DFT results

Calculations on an interstitial Ag atom in 4H-SiC (4H polytype, charge 0, spin 1/2, about Cs symmetry, nucleus: Si with 4 C at 1.87 to 1.90 Å and 1 Si at 2.55 Å, 2.55 Å from the atom with the most spin, mean of 2 alike) with DD-PBE0 on HSE06 geometries (remark: this charge is never the stable one; the isotropic part lacks core polarization) yield an isotropic HFCC of ²⁹Si of -30.2 MHz and an anisotropic ²⁹Si hyperfine constant b (A∥ = a + 2b) of -0.54 MHz.

Calculations on Au on Si's site next to Se on Si's site in diamond cubic Si (space group Fd-3m) (charge 0, spin 1/2, about Cs symmetry, nucleus: Si with 4 Si at 2.32 to 2.36 Å, 3.84 Å from the atom with the most spin, mean of 2 alike) with DD-PBE0 on HSE06 geometries (remark: sensitive to the k-mesh; the isotropic part lacks core polarization) yield an isotropic HFCC of ²⁹Si of -19.7 MHz and an anisotropic ²⁹Si hyperfine constant b (A∥ = a + 2b) of -2.56 MHz.